Sc₈RhCu₂ (C2/m, no. 12) by DFT-r2SCAN => mean atoms-in-molecules (AIM) charge on Sc 1.20 e, mean atoms-in-molecules (AIM) charge on Rh -3.74 e, mean atoms-in-molecules (AIM) charge on Cu -2.95 e
Sr2CeS4 (Pbam) by r2SCAN+rVV10 => mean atoms-in-molecules (AIM) charge on Sr 1.54 e, mean atoms-in-molecules (AIM) charge on Ce 1.99 e, mean atoms-in-molecules (AIM) charge on S -1.27 e
Ta₂WTe₆ (C2/m, no. 12) by r2SCAN+rVV10 => mean atoms-in-molecules (AIM) charge on Ta 1.32 e, mean atoms-in-molecules (AIM) charge on W 0.51 e, mean atoms-in-molecules (AIM) charge on Te -0.52 e
CH₆CdCl₃N₃ (Pnma, no. 62) by r2SCAN+rVV10 => mean atoms-in-molecules (AIM) charge on Cd 1.20 e, mean atoms-in-molecules (AIM) charge on C 1.87 e, mean atoms-in-molecules (AIM) charge on N -1.31 e, mean atoms-in-molecules (AIM) charge on H 0.48 e, mean atoms-in-molecules (AIM) charge on Cl -0.67 e
La8PdAs3Te4 (R-3m) by r2SCAN+rVV10 => mean atoms-in-molecules (AIM) charge on La 1.57 e, mean atoms-in-molecules (AIM) charge on Pd -1.78 e, mean atoms-in-molecules (AIM) charge on As -1.80 e, mean atoms-in-molecules (AIM) charge on Te -1.35 e
TlCl₂ (I4₁/a, no. 88) by r2SCAN+rVV10 => mean atoms-in-molecules (AIM) charge on Tl 1.08 e, mean atoms-in-molecules (AIM) charge on Cl -0.54 e
Pt5Be4Zn (P4/mmm) by DFT-r2SCAN => mean atoms-in-molecules (AIM) charge on Pt -1.44 e, mean atoms-in-molecules (AIM) charge on Be 1.64 e, mean atoms-in-molecules (AIM) charge on Zn 0.63 e
K₄NpO₅ (P1̄, no. 2) by r2SCAN+U => mean atoms-in-molecules (AIM) charge on K 0.83 e, mean atoms-in-molecules (AIM) charge on Np 2.74 e, mean atoms-in-molecules (AIM) charge on O -1.21 e
K₃PuV₂O₈ (C2/m, no. 12) by r2SCAN+U => mean atoms-in-molecules (AIM) charge on K 0.86 e, mean atoms-in-molecules (AIM) charge on Pu 2.22 e, mean atoms-in-molecules (AIM) charge on V 2.24 e, mean atoms-in-molecules (AIM) charge on O -1.16 e
LaCrRuP₂ (I4̄m2, no. 119) by DFT-r2SCAN => mean atoms-in-molecules (AIM) charge on La 1.55 e, mean atoms-in-molecules (AIM) charge on Cr 0.86 e, mean atoms-in-molecules (AIM) charge on Ru -0.33 e, mean atoms-in-molecules (AIM) charge on P -1.04 e
Ag₂CuF₄ (I4/mmm, no. 139) by r2SCAN+U => mean atoms-in-molecules (AIM) charge on Ag 0.80 e, mean atoms-in-molecules (AIM) charge on Cu 1.43 e, mean atoms-in-molecules (AIM) charge on F -0.76 e
CsRbNbF₆ (P3̄1c, no. 163) by DFT-r2SCAN => mean atoms-in-molecules (AIM) charge on Cs 0.94 e, mean atoms-in-molecules (AIM) charge on Rb 0.93 e, mean atoms-in-molecules (AIM) charge on Nb 2.71 e, mean atoms-in-molecules (AIM) charge on F -0.76 e
ScNi5In7 (Imm2) by DFT-r2SCAN => mean atoms-in-molecules (AIM) charge on Sc 1.48 e, mean atoms-in-molecules (AIM) charge on Ni -0.38 e, mean atoms-in-molecules (AIM) charge on In 0.06 e
TiW (P2₁/m, no. 11) by DFT-r2SCAN => mean atoms-in-molecules (AIM) charge on Ti 1.02 e, mean atoms-in-molecules (AIM) charge on W -1.02 e
TlBe₂NpCl₈ (R3̄, no. 148) by r2SCAN+U => mean atoms-in-molecules (AIM) charge on Tl 0.83 e, mean atoms-in-molecules (AIM) charge on Be 1.72 e, mean atoms-in-molecules (AIM) charge on Np 2.15 e, mean atoms-in-molecules (AIM) charge on Cl -0.80 e
Ca2ScAlSe5 (Cmc21) by DFT-r2SCAN => mean atoms-in-molecules (AIM) charge on Ca 1.54 e, mean atoms-in-molecules (AIM) charge on Sc 1.81 e, mean atoms-in-molecules (AIM) charge on Al 2.23 e, mean atoms-in-molecules (AIM) charge on Se -1.42 e
EuYbHg₂Bi₄ (I4mm, no. 107) by r2SCAN+rVV10 => mean atoms-in-molecules (AIM) charge on Eu 1.29 e, mean atoms-in-molecules (AIM) charge on Yb 1.38 e, mean atoms-in-molecules (AIM) charge on Hg -0.49 e, mean atoms-in-molecules (AIM) charge on Bi -0.42 e
La₆RhTe₂ (P6̄2m, no. 189) by r2SCAN+rVV10 => mean atoms-in-molecules (AIM) charge on La 0.82 e, mean atoms-in-molecules (AIM) charge on Rh -1.88 e, mean atoms-in-molecules (AIM) charge on Te -1.51 e
Cu2CdO3 (Pmmn) by r2SCAN+U => mean atoms-in-molecules (AIM) charge on Cu 1.12 e, mean atoms-in-molecules (AIM) charge on Cd 1.28 e, mean atoms-in-molecules (AIM) charge on O -1.17 e
Li₂IrCuH₆ (P3̄m1, no. 164) by DFT-r2SCAN => mean atoms-in-molecules (AIM) charge on Li 0.90 e, mean atoms-in-molecules (AIM) charge on Ir -0.21 e, mean atoms-in-molecules (AIM) charge on Cu 0.41 e, mean atoms-in-molecules (AIM) charge on H -0.33 e
Na₂SrSn₄ (C2/c, no. 15) by DFT-r2SCAN => mean atoms-in-molecules (AIM) charge on Na 0.80 e, mean atoms-in-molecules (AIM) charge on Sr 1.39 e, mean atoms-in-molecules (AIM) charge on Sn -0.75 e
Na₄InSbO₆ (C2, no. 5) by DFT-r2SCAN => mean atoms-in-molecules (AIM) charge on Na 0.87 e, mean atoms-in-molecules (AIM) charge on In 1.89 e, mean atoms-in-molecules (AIM) charge on Sb 2.95 e, mean atoms-in-molecules (AIM) charge on O -1.38 e
CuAg₂ZnGa (Imm2, no. 44) by DFT-r2SCAN => mean atoms-in-molecules (AIM) charge on Cu -0.06 e, mean atoms-in-molecules (AIM) charge on Ag -0.15 e, mean atoms-in-molecules (AIM) charge on Zn 0.21 e, mean atoms-in-molecules (AIM) charge on Ga 0.15 e
Mg₂In₉Sn (P4/mmm, no. 123) by DFT-r2SCAN => mean atoms-in-molecules (AIM) charge on Mg 1.42 e, mean atoms-in-molecules (AIM) charge on In -0.30 e, mean atoms-in-molecules (AIM) charge on Sn -0.12 e
C5H3N3O5 (Pna21) by r2SCAN+rVV10 => mean atoms-in-molecules (AIM) charge on C 0.56 e, mean atoms-in-molecules (AIM) charge on H 0.32 e, mean atoms-in-molecules (AIM) charge on O -0.63 e, mean atoms-in-molecules (AIM) charge on N -0.20 e
Y2HfO5 (Cmcm) by DFT-r2SCAN => mean atoms-in-molecules (AIM) charge on Y 2.22 e, mean atoms-in-molecules (AIM) charge on Hf 2.70 e, mean atoms-in-molecules (AIM) charge on O -1.43 e
La₃Ru₄P₄ (Immm, no. 71) by DFT-r2SCAN => mean atoms-in-molecules (AIM) charge on La 1.53 e, mean atoms-in-molecules (AIM) charge on Ru -0.42 e, mean atoms-in-molecules (AIM) charge on P -0.72 e
Na5OsO6 (C2/m) by DFT-r2SCAN => mean atoms-in-molecules (AIM) charge on Na 0.87 e, mean atoms-in-molecules (AIM) charge on Os 2.74 e, mean atoms-in-molecules (AIM) charge on O -1.18 e
NbON (niobium oxynitride) (C2/m, no. 12) by DFT-r2SCAN => mean atoms-in-molecules (AIM) charge on Nb 2.68 e, mean atoms-in-molecules (AIM) charge on O -1.19 e, mean atoms-in-molecules (AIM) charge on N -1.50 e
Ca₄BiAsI₂ (P2/m, no. 10) by r2SCAN+rVV10 => mean atoms-in-molecules (AIM) charge on Ca 1.44 e, mean atoms-in-molecules (AIM) charge on Bi -1.94 e, mean atoms-in-molecules (AIM) charge on As -2.05 e, mean atoms-in-molecules (AIM) charge on I -0.88 e
Bi5Sb3 (Cm) by r2SCAN+rVV10 => mean atoms-in-molecules (AIM) charge on Bi 0.14 e, mean atoms-in-molecules (AIM) charge on Sb -0.23 e
BaAu4In2Al (R-3m) by DFT-r2SCAN => mean atoms-in-molecules (AIM) charge on Ba 1.33 e, mean atoms-in-molecules (AIM) charge on Au -1.06 e, mean atoms-in-molecules (AIM) charge on In 0.56 e, mean atoms-in-molecules (AIM) charge on Al 1.78 e